Simulation summary

CaBi2O5 (space group Pbca) / HSE06 with spin-orbit coupling / calculated band gap: 1.7 eV
Fe15CoP64 (space group #5) / HSE06 / calculated band gap: 0.6 eV
NaRhTe2 (space group #164) / r2SCAN+rVV10 / calculated band gap: 0.4 eV
Cu2HgSnTe2Se2 (space group C2) / r2SCAN+rVV10 / calculated band gap: 0.0 eV
La2B4O9 (space group P-1) / HSE06 / calculated band gap: 6.9 eV
LaBiO4 (space group C2/c) / HSE06 / calculated band gap: 2.7 eV
RbNb3O6(TeO3)2 (space group Pbcm) / HSE06 / calculated band gap: 3.9 eV
AuGaTe2 (space group #122), non-spin-polarized / r2SCAN+rVV10 / calculated band gap: 0.0 eV